Formula	Case	Theory	Remark	Oxygen-17 quadrupolar coupling C_Q [MHz]
amorphous InGaZnO4	O atom (bonded to 3 In and 1 Zn; 3.55 Å from the defect) at an O vacancy (charge 0; the missing O was bonded to 1 In, 1 Ga and 1 Zn; nearest metals Zn at 1.6 Å, Ga at 1.9 Å, In at 1.9 Å, Ga at 2.6 Å and Ga at 3.0 Å)	LAK on r2SCAN geometries	such values missed their lab check; a learned potential made the glass; the sign means little, as η is near 1	2.02